Relaxed structures from a DFT study of the aqueous equilibrium [Pt(C2O4)(H2O)2] ⇌ [Pt(C2O4)(OH)(H2O)]⁻ + H⁺; ligand, in any protonation state: oxalate

They can include metastable forms and fragments. Learned potentials proposed many of the starting structures.

A dissolved species (2 C, 3 H, 6 O and 1 Pt atoms, charge -1, singlet), relaxed in B3LYP-D4 in a continuum of water:
12
pbc="F F F"
Pt 0.448 0.186 0.472
O 0.022 -1.197 -0.992
C -0.935 -0.839 -1.778
O -1.362 -1.505 -2.719
C -1.559 0.556 -1.462
O -2.476 1.004 -2.143
O -1.038 1.177 -0.449
O 0.846 1.574 1.856
O 2.006 -0.856 1.37
H 0.034 2.076 2.023
H 2.256 -0.413 2.202
H 1.757 -1.764 1.619

A dissolved species (2 C, 3 H, 6 O and 1 Pt atoms, charge -1, singlet), relaxed in B3LYP-D4 in a continuum of water:
12
pbc="F F F"
Pt -0.231 -0.388 0.483
O 0.237 -0.264 -1.519
C 0.316 0.946 -1.958
O 0.589 1.259 -3.115
C 0.035 2.052 -0.894
O -0.237 1.615 0.297
O 0.076 3.24 -1.196
O -0.739 -0.447 2.417
O -0.253 -2.456 0.634
H -0.026 -0.02 2.916
H 0.587 -2.862 0.354
H -0.352 -2.675 1.581

A dissolved species (2 C, 3 H, 6 O and 1 Pt atoms, charge -1, singlet), relaxed in B3LYP-D4 in a continuum of water:
12
pbc="F F F"
Pt 0.333 -0.529 -0.167
O -0.193 1.399 -0.663
C -0.968 1.961 0.201
O -1.413 3.103 0.109
C -1.334 1.076 1.433
O -0.816 -0.114 1.43
O -2.06 1.506 2.322
O 0.856 -2.378 0.392
O 1.474 -0.936 -1.853
H 0.042 -2.895 0.486
H 2.251 -0.352 -1.93
H 1.828 -1.841 -1.758

A dissolved species (2 C, 3 H, 6 O and 1 Pt atoms, charge -1, singlet), relaxed in B3LYP-D4 in a continuum of water:
12
pbc="F F F"
Pt 0.57 0.061 -0.33
O 0.191 -0.506 1.562
C -1.052 -0.783 1.809
O -1.469 -1.146 2.903
C -2.02 -0.624 0.596
O -1.459 -0.242 -0.501
O -3.219 -0.858 0.729
O 0.94 0.605 -2.298
O 2.547 0.29 -0.121
H 0.408 1.369 -2.587
H 2.692 0.94 0.583
H 1.871 0.895 -2.346

A dissolved species (2 C, 3 H, 6 O and 1 Pt atoms, charge -1, singlet), relaxed in B3LYP-D4 in a continuum of water:
12
pbc="F F F"
Pt -0.348 -0.586 -0.064
O 0.112 1.406 -0.299
C 1.119 1.789 0.411
O 1.569 2.932 0.435
C 1.773 0.672 1.285
O 1.221 -0.499 1.191
O 2.739 0.919 1.998
O -0.648 -2.533 0.287
O -1.977 -0.627 -1.355
H -1.459 -2.806 -0.168
H -2.381 0.251 -1.472
H -1.721 -0.92 -2.248

A dissolved species with 12 outer waters (2 C, 27 H, 18 O and 1 Pt atoms, charge -1, singlet), relaxed in B3LYP-D4 in a continuum of water:
48
pbc="F F F"
Pt -0.521 -1.01 0.558
O -0.842 -1.004 -1.469
C -1.391 0.08 -1.902
O -1.603 0.332 -3.085
C -1.78 1.099 -0.792
O -1.612 0.683 0.418
O -2.204 2.22 -1.076
O -0.297 -0.8 2.55
O 0.6 -2.73 0.623
H 0.51 -1.267 2.82
H 1.506 -2.495 1.003
H 0.153 -3.392 1.237
O 0.611 2.682 -4.99
H 1.349 3.224 -5.307
H 0.372 3.066 -4.108
O 0.731 1.752 2.488
H 0.255 0.887 2.562
H 0.134 2.357 1.995
O 0.052 3.536 -2.435
H 0.681 2.886 -2.035
H -0.824 3.225 -2.143
O 1.222 0.15 -4.001
H 0.31 -0.143 -3.826
H 1.09 1.025 -4.436
O -2.291 -2.343 3.304
H -1.522 -1.717 3.128
H -2.411 -2.356 4.265
O 2.929 -1.883 1.465
H 2.855 -0.909 1.29
H 3.065 -1.962 2.421
O -0.827 3.674 1.098
H -1.446 4.095 1.713
H -1.394 3.282 0.405
O 1.862 1.651 -1.683
H 2.084 1.222 -0.828
H 1.698 0.948 -2.347
O 2.649 0.769 0.86
H 3.469 1.263 1.013
H 1.973 1.187 1.464
O 0.79 -3.196 -2.199
H 0.207 -2.42 -2.299
H 0.858 -3.261 -1.227
O -3.927 -0.417 1.958
H -3.237 0.032 1.44
H -3.44 -1.118 2.44
O -0.787 -4.356 2.164
H -0.285 -4.821 2.851
H -1.375 -3.725 2.651

A dissolved species with 12 outer waters (2 C, 27 H, 18 O and 1 Pt atoms, charge -1, singlet), relaxed in B3LYP-D4 in a continuum of water:
48
pbc="F F F"
Pt -1.219 -0.393 0.22
O -0.67 -0.501 -1.752
C -0.575 0.65 -2.331
O -0.225 0.827 -3.494
C -0.936 1.862 -1.425
O -1.297 1.574 -0.224
O -0.858 3.01 -1.869
O -1.833 -0.163 2.128
O -1.118 -2.425 0.58
H -1.589 0.723 2.437
H -0.269 -2.83 0.212
H -1.102 -2.602 1.562
O -0.782 5.076 -0.01
H -0.893 4.355 -0.672
H -1.231 5.844 -0.395
O 2.444 -0.383 -3.633
H 1.595 0.025 -3.886
H 2.633 0.043 -2.761
O 0.873 -2.552 -2.853
H 1.581 -1.936 -3.153
H 0.173 -1.927 -2.564
O -4.443 -0.798 2.061
H -3.493 -0.506 2.138
H -4.69 -1.09 2.951
O 1.141 -3.375 -0.338
H 1.145 -3.15 -1.312
H 1.275 -4.333 -0.275
O 1.591 -2.276 3.89
H 0.614 -2.312 3.749
H 1.724 -1.572 4.542
O -1.072 -2.375 3.25
H -1.393 -1.45 3.022
H -1.764 -2.788 3.788
O 2.542 -1.564 1.336
H 2.222 -1.799 2.235
H 2.096 -2.202 0.743
O 2.03 3.459 -2.108
H 1.071 3.359 -2.253
H 2.087 4.114 -1.371
O -3.989 -2.951 0.319
H -4.204 -2.215 0.936
H -3.017 -2.915 0.257
O 2.662 0.942 -1.224
H 2.479 1.876 -1.5
H 3.511 0.974 -0.76
O 1.962 5.247 0.007
H 2.237 6.143 -0.239
H 0.973 5.281 0.04
